{"formula": "MnSnSe4", "sg": "P2/m, No. 10", "case": "2D sheet, 1-layer", "xc": "rVV10", "net magnetic moment μ [μB/atom]": 0.46}
{"formula": "V3Fe2", "sg": "P4/mmm, No. 123", "xc": "DFT-r2SCAN", "remark": "doubtful: two programs disagree under PBEsol", "net magnetic moment μ [μB/atom]": 0.26}